{"formula": "lutetium monosilicide", "sg": "#63", "case": "Si–vacancy pair on the Lu sublattice", "xc": "r²SCAN", "remark": "this method missed its lab check on diffusion in compounds; its lowest form is 2 × Lu vacancy plus Si interstitial; a lower path may exist", "migration barrier counted from the lowest metastable state on its path (along b) [eV]": 1.89, "saddle-point energy relative to the unreconstructed defect (along b) [eV]": 1.98, "migration barrier (along c) [eV]": 1.72, "activation energy of diffusion, formation plus migration (along c, stoichiometric crystal at 300 °C) [eV]": 6.48, "migration barrier counted from the lowest metastable state on its path (along c) [eV]": 1.58, "saddle-point energy relative to the unreconstructed defect (along c) [eV]": 1.67}
{"formula": "amorphous In-Ga-Zn oxide (In:Ga:Zn = 5:1:6)", "case": "O atom (bonded to 2 In and 1 Zn; 3.79 Å from the defect) at interstitial H (charge -1; as a hydroxyl; nearest metals Zn at 2.4 Å, Zn at 2.5 Å, Zn at 2.5 Å, Ga at 2.7 Å and In at 2.8 Å)", "xc": "r²SCAN", "remark": "such values missed their lab check; a learned potential made the glass; it may ionize in a larger cell; metals trap two of the electrons, and in HSE06 such forms are almost never as stable as charge +1; includes a lasting rearrangement of the glass", "quadrupole coupling C_Q of ¹⁷O [MHz]": 4.46, "field-gradient asymmetry η": 0.48}